Simulation summary

The (100) face of beta-strontium hafnium sulfide (slab: large) was studied in the study of adsorption in HSE06+D4 (starting from r²SCAN+rVV10's structures), where its adsorption energy E_ads of CO calculated using HSE06 with the D4 dispersion correction equals -0.72 eV.
Within the study of adsorption in HSE06+D4 (starting from r²SCAN's structures), the (0001) face of epsilon-lutetium sulfide is found to have an adsorption energy E_ads of CO calculated using HSE06 with the D4 dispersion correction of -0.22 eV.
Within the study of adsorption in HSE06+D4 (starting from r²SCAN+rVV10's structures), the (110) face of AgMg3PdVO4(PO4)2 [C2/c, no. 15] (slab: large) is found to have an adsorption energy E_ads of CO calculated using HSE06 with the D4 dispersion correction of -0.99 eV.
Within the study of adsorption in HSE06+D4 (starting from r²SCAN+rVV10's structures), the (010) face of W10Se19 [Imm2, no. 44] (slab: large) is found to have an adsorption energy E_ads of CO calculated using HSE06 with the D4 dispersion correction of -1.36 eV.
The (11-20) face of manganese gallate [R-3, no. 148] was studied in the study of adsorption in HSE06+D4 (starting from r²SCAN's structures), where its adsorption energy E_ads of CO calculated using HSE06 with the D4 dispersion correction equals -0.41 eV.
Within the study of adsorption in HSE06+D4 (starting from r²SCAN's structures), the (001) face of NdBi2CuO4Cl2 [I-4m2, no. 119] (slab: large) is found to have an adsorption energy E_ads of CO calculated using HSE06 with the D4 dispersion correction of -0.87 eV.
Within the study of adsorption in HSE06+D4 (starting from r²SCAN's structures), the (410) face of BaAgCuSe2 [Pnma, no. 62] (slab: large) is found to have an adsorption energy E_ads of CO calculated using HSE06 with the D4 dispersion correction of -0.69 eV.
Within the study of adsorption in HSE06+D4 (starting from r²SCAN+rVV10's structures), the (0001) face of NiCoCrNbO6 [R-3, no. 148] is found to have an adsorption energy E_ads of CO calculated using HSE06 with the D4 dispersion correction of -0.56 eV.
The (100) surface of chalcopyrite BeSiAs2 [I-42d] (slab: large) was studied in the study of adsorption in HSE06+D4 (starting from r²SCAN's structures), where its adsorption energy E_ads of CO calculated using HSE06 with the D4 dispersion correction equals -1.18 eV.
The (010) face of Nb3F7 [Cmce, no. 64] (slab: large) was studied in the study of adsorption in HSE06+D4 (starting from r²SCAN+rVV10's structures), where its adsorption energy E_ads of CO calculated using HSE06 with the D4 dispersion correction equals -0.61 eV.
Within the study of adsorption in HSE06+D4 (starting from r²SCAN's structures), the (11-20) face of ZnBeTeSe [R3m, no. 160] (slab: large) is found to have an adsorption energy E_ads of CO calculated using HSE06 with the D4 dispersion correction of -0.82 eV.
Within the study of adsorption in HSE06+D4 (starting from r²SCAN's structures), the (001) face of Ba4Pd2SnO8 [Immm, no. 71] (slab: large) is found to have an adsorption energy E_ads of CO calculated using HSE06 with the D4 dispersion correction of -0.70 eV.
The (0001) face of Pt8PTe7 [R3m, no. 160] was studied in the study of adsorption in HSE06+D4 (starting from r²SCAN's structures) (remark: on one of two sides that nearly tie), where its adsorption energy E_ads of CO calculated using HSE06 with the D4 dispersion correction equals -0.29 eV and its E_ads(H) − E_ads(CO) (HSE06+D4) equals -0.06 eV.
Within the study of adsorption in HSE06+D4 (starting from r²SCAN+rVV10's structures), the (010) face of GaAlSe3 [Cc, no. 9] (slab: large) is found to have an adsorption energy E_ads of CO calculated using HSE06 with the D4 dispersion correction of -0.41 eV.
The (11-23) face of rhenium tribromide [R-3m, no. 166] was studied in the study of adsorption in HSE06+D4 (starting from r²SCAN+rVV10's structures), where its adsorption energy E_ads of CO calculated using HSE06 with the D4 dispersion correction equals -0.34 eV.
The (001) surface of NaAgNi2V2O8 [P-1] (slab: large) was studied in the study of adsorption in HSE06+D4 (starting from r²SCAN+rVV10's structures), where its adsorption energy E_ads of CO calculated using HSE06 with the D4 dispersion correction equals -0.89 eV.